Computed values

formula	symmetry	system	theory	remark	formation energy E_f [eV]
Hf3TiC2N2	P4/mmm	neutral C vacancy (next to 6 Hf), 32-atom cell, from the pure elements	PET-OMat-S (machine-learned potential)	-	2.06
Cd₆SSe₅	P31m, no. 157	Oᵢ×, 36-atom cell, chemical potentials of the pure elements	r2SCAN meta-GGA	-	0.14
Sr2Pt4Ga3Bi	C222	neutral Bi-on-Ga antisite (5-fold site), 30-atom cell, from the pure elements	SevenNet-l3i5 (machine-learned potential)	-	0.48
LiTaCoAl	F-43m, no. 216	V_Al×, 32-atom cell, chemical potentials of the pure elements	DFT-LDA	doubtful: it includes the strain energy of another functional's geometry	4.81
CdZnO2	Cm	neutral O vacancy (site 7 of 8), 32-atom cell, from the pure elements	HSE06 hybrid DFT	doubtful: it includes the strain energy of another functional's geometry	2.28
BaMg₆Ag₂	P4/mmm, no. 123	Mg_Ag×, 36-atom cell, chemical potentials of the pure elements	DFT-LDA	doubtful: it includes the strain energy of another functional's geometry	0.28
CaH₁₂O₆Cl₂	P321, no. 150	V_O× (4-fold site), 42-atom cell, chemical potentials of the pure elements	SevenNet-l3i5 (machine-learned potential)	-	3.33
Sn₅Ge₇	P3m1, no. 156	V_Ge× (site 2 of 7), 36-site supercell, μ_Sn at the Sn-rich limit	DFT-LDA	doubtful: it includes the strain energy of another functional's geometry	1.92
RuRh2Pt6	C2/m	neutral Ru-on-Rh antisite, 36-atom cell, from the pure elements	r2SCAN meta-GGA	-	0.05
Sc6PtSe2	P-62m	neutral Se interstitial, 27-atom cell, from the pure elements	optB88-vdW	doubtful: it includes the strain energy of another functional's geometry	0.00
CsAgPSe3	P21/c	neutral Se vacancy (site 2 of 3), 24-atom cell, from the pure elements	HSE06 hybrid DFT	doubtful: it includes the strain energy of another functional's geometry	0.92
ordered In₀.₈₇₅Ga₀.₁₂₅P₀.₅As₀.₅	Pmm2, no. 25	P_As× (next to 4 In), 32-atom cell, chemical potentials of the pure elements	r2SCAN+D3(BJ)-ATM	-	-0.02